First-principles data

At the HSE06 hybrid DFT level, orthorhombic BrCl3Na4 [Amm2] shows a calculated Eg of 5.59 eV.
According to r2SCAN meta-GGA, orthorhombic In4P3Sb [Amm2] has a ΔEf of -0.29 eV atom⁻¹.
At the DFT (PBEsol) level, rhombohedral AgAu2InSn2 [R3m] shows a C33 of 109.3 GPa, a C44 of 9.93 GPa, a direction-averaged Drude plasma frequency of 6.146 eV, a Drude ħω_p (ab-plane component) of 6.219 eV, a Drude plasma energy ħω_p along the c axis of 5.997 eV and a product of resistivity and electron mean free path, averaged over directions of 13.89 10⁻¹⁶ Ω m².
At the vdW-DF-cx level, cubic Si5Sn3 [P-43m] (remark: without LO-TO splitting) shows a highest phonon wavenumber at q = 0 (without LO–TO splitting) of 420 cm-1.